[vdW-DF-cx] Na2LiScCl6 (R3), Sr substituting for Na (site 2 of 2), 1 in 6 (remark: doubtful: it includes the strain energy of another functional's geometry): energy of substitution = -0.65 eV
[mBJ] monoclinic Al7P4As3 (C2, monoclinic), substitutional Sn on the P site (site 2 of 2), 1 out of 8: total magnetic moment per cell = 1 Bohr magnetons, largest atomic spin magnetic moment = 0.264 Bohr magnetons
[LDA] 4Hb-TaS2, substitutional Pd on the Ta site (site 1 of 2), 1 out of 12: mean density of states in a window of roughly ±0.4 eV centred on EF = 0.521 states/eV per atom
[PBEsol] MnCoSn4, (100) slab, thickness ≈ 10 Å, Pb substituted for the outermost Sn: total magnetic moment per atom = 0.55 μB per atom
[r2SCAN+rVV10] monoclinic Zr2CoNi(100) surface (P2_1/m, monoclinic), thickness t = 9.8 Å: E_surf = 1.83 J m-2
[HSE06] LiSn3BiTe5, (11-20) slab, ca. 9 Å thick, in the ordered crystal's own setting: computed direct gap Eg,dir = 0.983 eV
[PBEsol] rhombohedral MnPt2Sn4 (R-3m, rhombohedral): single-crystal elastic constant C13 = 73.01 GPa, single-crystal elastic constant C33 = 183.1 GPa, single-crystal elastic constant C44 = 45.19 GPa, largest atomic spin magnetic moment = 3.437 Bohr magnetons, Poisson's ratio (Voigt–Reuss–Hill average) = 0.326, vL (polycrystal) = 3.855 km s⁻¹
[GW (G0W0@PBE)] RbBrF2 (R-3m), (11-20) surface, 6.8 Å film (remark: doubtful): computed E_gap = 7.83 eV
[rVV10] monoclinic YSc2H3I6 (Cm, monoclinic) (remark: doubtful: the k-points may have missed a band edge, or a crossing of bands): hole effective mass mh* harmonically averaged over directions = 1.669 m0
[PET-OMAD-S (machine-learned potential)] tetragonal ScRhCu2 (I4/mmm, tetragonal): single-crystal elastic constant C44 = 79.51 GPa, Poisson's ratio (Voigt–Reuss–Hill average) = 0.325, vL (polycrystal) = 5.108 km s⁻¹, polycrystalline transverse sound velocity = 2.603 km s⁻¹, θD from the mean sound velocity = 362.8 K
[r2SCAN-L] trigonal ordered Sn0.25Si0.75O2 (P3, trigonal): average volume per atom = 17.3 A^3/atom
[r2SCAN] orthorhombic Y3ZnN (Cmcm, orthorhombic): a-axis lattice constant = 3.574 angstrom, lattice parameter b = 12.67 angstrom, c = 9.478 angstrom, calculated density = 5.357 g cm⁻³, average distance from each atom to its closest neighbor = 2.561 angstrom, shortest nearest-neighbor distance = 2.433 angstrom
[PET-OMat-S (machine-learned potential)] rhombohedral Rh3In4(0001) surface (R-3m, rhombohedral), thickness t = 14.5 Å: E_surf = 0.84 J m-2
[LDA] tetragonal La2AsSe (P4/mmm, tetragonal), neutral Se self-interstitial, 32-atom host supercell: mean density of states in a window of roughly ±0.4 eV centred on EF = 0.318 states/eV per atom
[r2SCAN+D4] monoclinic BiIn2GaS6 (P2_1/m, monoclinic): E_f = -0.78 eV atom⁻¹
[r2SCAN] rhombohedral Mn3GaVSe8 (R3m, rhombohedral) (remark: doubtful: the cell may not be fully relaxed): a-axis lattice constant = 7.399 angstrom, c = 17.84 angstrom
[PET-MAD-S 1.6 (machine-learned potential)] tetragonal ordered In0.25Al0.75As (P-4m2, tetragonal), neutral vacancy on the As sublattice (site 5 of 5), 32-site supercell, all Δμ = 0 relative to the elemental phases: defect formation enthalpy ΔHf = 4.06 eV
[PET-OMat-S (machine-learned potential)] tetragonal YCoSi(100) surface (P4/nmm, tetragonal), thickness t = 5.9 Å: E_surf = 1.44 J m-2
[MS-PBEl] CaPd12Sn3 (P4/mmm), Ga substituting for Sn (site 2 of 2), 1 in 6: mean density of states in a window of roughly ±0.4 eV centred on EF = 0.608 states/eV per atom
[r2SCAN] rhombohedral HgZn2S2Se (R3m, rhombohedral), neutral vacancy on the S sublattice (next to 1 Hg and 3 Zn), 24-site supercell, all Δμ = 0 relative to the elemental phases: defect formation enthalpy ΔHf = 2.25 eV
[PBEsol] orthorhombic Hf2InB2 (Cmmm, orthorhombic): compression modulus = 127 GPa
[HSE06] monoclinic Ag4TaVP2O12 (Cm, monoclinic): computed E_gap = 2.74 eV
[PET-MAD-S 1.6 (machine-learned potential)] tetragonal CaIrGa3 (I4mm, tetragonal): compression modulus = 71 GPa
[PBEsol] orthorhombic La3Pt3P2 (Cmcm, orthorhombic): compression modulus = 98 GPa